DFT results

Formula	Symmetry	Case	experimental value	Method	Remark	Result
Mn2Zn5Ga	Pbam	-	-	r²SCAN	-	average volume per atom 14.0 Å^3/atom
PrCrGe3	P63/mmc	(0001) surface	-	r²SCAN	-	surface energy 1.05 J m⁻²
Cs12YHg12Sb11Se36	Cm	spin polarisation off	-	HSEsol	-	E_f -0.69 eV/atom
NiPt2Zn	Cmmm	-	-	r²SCAN	the magnetic order is undecided	total magnetic moment per atom 0.28 μ_B/atom
Ti4Pb(110)	I4/m	-	-	r²SCAN	-	surface energy 1.60 J m⁻²
KYTe2(10-14)	R-3m	-	-	r²SCAN+rVV10	-	VBM depth below vacuum 4.80 eV
ReCd11As24	C222	-	-	r²SCAN+rVV10	-	total magnetic moment per atom 0.08 μ_B/atom
Cu2HgSiTe2Se2	C2	-	-	r²SCAN	-	calculated band-gap energy 0.21 eV
Heusler PrAg2In	-	-	-	r²SCAN	-	modulus of rigidity (G) 23 GPa; Young's modulus E 64 GPa
Fe3Al2Ge(10-1)	C2/m	-	-	r²SCAN+rVV10	-	surface energy 1.63 J m⁻²
BiIn2S4	Imma	-	-	r²SCAN+rVV10	-	modulus of rigidity (G) 10 GPa; Young's modulus E 28 GPa
Cs2PtAs2	Cmcm	-	-	r²SCAN	-	calculated density 5.89 g/cm3; decomposition energy (negative if stable) -24 meV per atom; cohesive energy 3.21 eV/atom
NiCu3Al6	P3m1	-	-	r²SCAN	-	calculated density 4.79 g/cm3; decomposition energy (negative if stable) 12 meV per atom; cohesive energy 4.12 eV/atom; DOS at the Fermi level 0.26 per eV per atom
MgZrO3	R3c	-	-	r²SCAN's bands and phonons, by Fröhlich's formula	-	Fröhlich polaron coupling constant for the carrier type with stronger coupling, using phonons from r2SCAN 6.7
MgCdSe2	P-4m2	neutral Cd vacancy	-	r²SCAN	-	change in total supercell magnetisation on introducing a vacancy 0.00 Bohr magnetons
Pd(IO3)2	Pbca	scheme: MBD-FI, parts: layers	-	HSE06+MBD-FI (on r²SCAN+rVV10's structures)	-	E_exf (HSE06+MBD-FI) 37.3 meV/Å²
MgZn2S3	Fdd2	-	-	HSE06	-	calculated band-gap energy 3.76 eV
double perovskite Ca3TeO6	-	-	-	HSE06	-	calculated band-gap energy 5.58 eV
Zr2Ge(112)	I4/mcm	-	-	r²SCAN	-	surface energy 1.96 J m⁻²
Ni5Be3	P4/mmm	-	-	r²SCAN	-	modulus of rigidity (G) 112 GPa; Young's modulus E 284 GPa
KFeSiO4	P31c	-	-	HSE06	-	E_f -2.35 eV/atom
Ag2HgGeTeS3	P1	-	-	a search for surface states (r²SCAN+rVV10)	may differ on a face or cut of like energy; a learned potential puts a cut that couldn't be used 0.12 J/m² lower	calculated part of the energy gap Eg taken up by surface states 0.29 eV; calculated energy by which filled surface states extend into the bandgap 0.29 eV; calculated extension of empty surface states into the gap from the conduction band edge 0.00 eV
W2C	P-31m	-	W2C (phase not stated): formation enthalpy = -6.3 kcal/mol, or -0.0911 eV/atom (298 K, combustion calorimetry)	r²SCAN	-	E_f 0.01 eV/atom
Mg2HgCdS4	P-4m2	-	-	r²SCAN+rVV10	-	bulk elastic modulus 61 GPa
TlI7	P-1	-	-	r²SCAN+rVV10	-	calculated density 5.33 g/cm3; cohesive energy 1.74 eV/atom
Cs6Ge2O7	P21/c	-	-	r²SCAN	-	modulus of rigidity (G) 15 GPa; Young's modulus E 38 GPa
Pd5Si(001)	C2/m	-	-	r²SCAN	-	surface energy 1.57 J m⁻²
LaGeSbO6	P312	-	-	HSE06	-	calculated Eg^dir 5.72 eV; calculated band gap including spin-orbit coupling 5.52 eV
A15 V3Ge	Pm-3n	-	-	PBEsol	-	average surface energy of the equilibrium crystal shape 2.54 J m⁻²; relative area of the most exposed facet family in the Wulff construction 49 %; flatness of the Wulff construction 1; degree of elongation of the equilibrium particle shape 1; degree of sphericity of the equilibrium crystal habit 0.98; formation energy of a 5 nm nanoparticle -0.134 eV/atom
Nd2Ni12Ge8H	P3m1	spin polarisation off	-	r²SCAN	-	calculated density 8.53 g/cm3; DOS at the Fermi level 0.697 per eV per atom
HfSn2O6	Pnnm	-	-	r²SCAN	-	calculated density 7.70 g/cm3; decomposition energy (negative if stable) 17 meV per atom; cohesive energy 5.82 eV/atom
ZrTa11Si24(22-1)	C2	-	-	r²SCAN	-	surface energy 2.25 J m⁻²